Computed values

Crystal & Space group & System & Functional & Remark & Result \\
\hline
trigonal LiSrCuF₆ & P312 & +2.25% uniaxial strain along [1-100] & r2SCAN+D4 & - & volume per atom 13 Å³ per atom \\
ε-Ti₂N & - & -1% biaxial strain in the (110) plane & GFN1-xTB (tight binding) & without LO-TO splitting & ω_max(Γ) 370 cm⁻¹ \\